| Compound | Symmetry | System | Method | Result |
|---|---|---|---|---|
| NiCuSn2 | P-3m1 | (11-20) slab, 8.0 Å film | r2SCAN+rVV10 | work function Φ 4.7 eV |
| Co4IrAl5 | C2/m | - | r2SCAN | atomic volume 12 A^3/atom |
| TlMnSbI6 | P312 | (11-20) slab, 11.3 Å film | r2SCAN | net magnetic moment μ 0.6 μB per atom |
| NbW3Se5Te3 | P1 | Cl_{Se} defect (site 5 of 5), 1 in 10 | optB88-vdW | electronic DOS in a window of about ±0.4 eV centered on the Fermi energy 0.384 states/eV per atom |
| RuRhNiAl3 | P4mm | Ge_{Al} defect (next to 6 Al, 4 Ni and 4 Ru), 1 in 12 | r2SCAN+rVV10 | energy of substitution 0.9 eV |
| MgLa3In12 | P4/mmm | Hf substituting for La (site 1 of 2), 1 in 6 | PBEsol | electronic DOS in a window of about ±0.4 eV centered on the Fermi energy 0.480 states/eV per atom |
| elpasolite Rb2NaCuF6 | - | - | PBEsol | G_H 24.52 GPa; Hill-averaged Young's modulus 62.32 GPa; C11 85.46 GPa; C12 25.34 GPa; C44 21.39 GPa; largest single-site spin moment (m_max) 1.091 μ_B |
| RhTeS2 | R-3m | (10-10) slab, 10.2 Å film | r2SCAN | average nearest-neighbor distance 2.358 Å; film thickness (nucleus to nucleus) 9.184 Å; smallest interatomic separation 2.194 Å |